PBEsol run on A15 elemental iron finished: C44 = 61.12 GPa, max. atomic spin moment ms = 2.131 μB, Poisson's ratio from the Hill-averaged bulk and shear moduli = 0.321, polycrystalline longitudinal sound velocity = 6.450 km s⁻¹, polycrystalline transverse sound velocity = 3.314 km s⁻¹, θD from the mean sound velocity = 498.0 K [observed: Fe (Im-3m): longitudinal speed of sound = 5950 m/s (293 K), transverse speed of sound = 3.22 km/s (soft iron); Fe (α, Im-3m): Poisson's ratio = 0.29 (298 K), Debye temperature = 470 K (bulk); Fe (γ (fcc), Fm-3m): ordered moment = 0.7 μB (for Fe, approximate, metastable γ-Fe at low temperature)]
SevenNet-l3i5 (machine-learned potential) run on GdPd2Ga3 (P6/mmm) finished: C44 = 26.76 GPa, Poisson's ratio from the Hill-averaged bulk and shear moduli = 0.364, polycrystalline longitudinal sound velocity = 4.230 km s⁻¹, polycrystalline transverse sound velocity = 1.956 km s⁻¹, θD from the mean sound velocity = 250.3 K
PET-OMat-S (machine-learned potential) run on tetragonal CuNi2Ru3 (P4mm, #99) finished: C44 = 148.8 GPa, Poisson's ratio from the Hill-averaged bulk and shear moduli = 0.292, polycrystalline longitudinal sound velocity = 5.809 km s⁻¹, polycrystalline transverse sound velocity = 3.150 km s⁻¹, θD from the mean sound velocity = 449.6 K
SevenNet-l3i5 (machine-learned potential) run on hexagonal InGaCa (P63/mmc, #194) finished: C44 = 14.91 GPa, Poisson's ratio from the Hill-averaged bulk and shear moduli = 0.365, polycrystalline longitudinal sound velocity = 3.315 km s⁻¹, polycrystalline transverse sound velocity = 1.530 km s⁻¹, θD from the mean sound velocity = 175.1 K
PET-OMAD-S (machine-learned potential) run on B3Al3As2Sb4 (P3m1) finished: C44 = 25.80 GPa, Poisson's ratio from the Hill-averaged bulk and shear moduli = 0.322, empirical Vickers hardness estimate = 4.057 GPa, polycrystalline longitudinal sound velocity = 4.587 km s⁻¹, polycrystalline transverse sound velocity = 2.350 km s⁻¹, θD from the mean sound velocity = 282.5 K
SevenNet-l3i5 (machine-learned potential) run on hexagonal PtHfSi (P-62m, #189), with the lattice vectors of TiPtSi finished: C44 = 100.7 GPa, Poisson's ratio from the Hill-averaged bulk and shear moduli = 0.363, polycrystalline longitudinal sound velocity = 5.087 km s⁻¹, polycrystalline transverse sound velocity = 2.361 km s⁻¹, θD from the mean sound velocity = 321.1 K
MACE-MPA-0 (machine-learned potential) run on MoCo3Si4 (R3) finished: C44 = 109.7 GPa, Poisson's ratio from the Hill-averaged bulk and shear moduli = 0.283, polycrystalline longitudinal sound velocity = 7.115 km s⁻¹, polycrystalline transverse sound velocity = 3.915 km s⁻¹, θD from the mean sound velocity = 570.5 K
PET-MAD-S 1.6 (machine-learned potential) run on tetragonal ZnPdSrAs2 (I-4m2, #119) finished: C44 = 14.98 GPa, Poisson's ratio from the Hill-averaged bulk and shear moduli = 0.365, polycrystalline longitudinal sound velocity = 3.779 km s⁻¹, polycrystalline transverse sound velocity = 1.741 km s⁻¹, θD from the mean sound velocity = 213.3 K